DFT results

Formula; System; Functional; Remark; Adsorbate binding energy E_b (more negative = stronger binding) [eV]
HfCp(NMe2)3 adsorbed on hydroxylated bixbyite Y2O3(111), with 3.1 bridging OH per nm²; coverage 0.52 per nm², intact; rev-vdW-DF2//r²SCAN+rVV10; "not checked against measurements; a bond of the surface opens"; -0.94